Computed values

When ZrS2 (P21/m) is calculated with hybrid DFT (HSE06), the calculated lowest direct bandgap is 2.10 eV and the calculated band gap with SOC is 1.84 eV. As measured, ZrS2 (P-3m1) has a band gap of 1.82 eV.